DFT results

Task: estimate the HSE06 on r²SCAN geometries result for an O atom (bonded to 2 In and 2 Zn; 2.57 Å from the defect) at an O vacancy holding one H (charge -1; as H on metal; the missing O was bonded to 2 In, 1 Ga and 1 Zn; nearest metals Zn at 1.8 Å, In at 1.8 Å, Ga at 1.9 Å, In at 2.7 Å and Ga at 3.3 Å) in amorphous InGaZnO4 (cooled at 270 K/ps) (remark: such values missed their lab check; a learned potential made the glass; it may ionize in a larger cell; metals trap two of the electrons, and in HSE06 such forms are almost never as stable as charge +1; includes a lasting rearrangement of the glass).
Answer: quadrupole coupling C_Q of ¹⁷O 4.99 MHz